gas-phase protolysis MoH2(EtCp)2 + HI → MoH2(EtCp)I + EtCpH, EtCpH: 1-ethylcyclopentadiene by PBE0-D3(BJ)//ωB97X-D3(BJ) (remark: the same calculation in ωB97M-V missed its lab check on activation energies) -> activation enthalpy at 298 K relative to the separated reactants on the singlet surface 157.7 kJ/mol
the reaction Al(CH3)2(Cp)* → Al(CH3)2* + (Cp)* on Al/Cu-terminated θ-CuAl2(101) by harmonic transition-state theory on r2SCAN+rVV10//rev-vdW-DF2 (remark: the same calculation in rev-vdW-DF2 missed its lab check on barriers) -> log10 of the forward rate coefficient in s⁻¹ at 200 °C 9.6, log10 of the forward rate coefficient in s⁻¹ at 300 °C 10.3, log10 of the forward rate coefficient in s⁻¹ at 400 °C 10.7, log10 kb (s⁻¹ per site, unit coverages) at 300 °C 7.9, log10 γ at 300 °C, γ = reaction probability per gas-surface collision 0.0
reaction MoCp(CO)2(NO)* → MoCp(CO)2* + NO* on Mo(110) precovered with 11.4 O per nm², in-plane cell area 1.75 nm² by harmonic transition-state theory on RPBE//rev-vdW-DF2 (remark: the layer has a lower arrangement that the search missed; the layer rearranges into a higher form than its reference, and a lower one may exist; may be too fast, as any rise to the separated fragments isn't counted) -> log10 of the reactive sticking probability at 300 °C, assuming no blocking by the layer -13.3
diffusion of the pair of substitutional As and a vacancy on Si sites along the (101) twin boundary in MnP-type NiSi by PBEsol (remark: not checked against measurements) -> segregation energy of the defect from the NiSi lattice interior (negative = trapped at the boundary) 0.01 eV